lithium indium antimonide Li2InSb (P4/mmm); PBE+D3; volume per atom 20 A^3/atom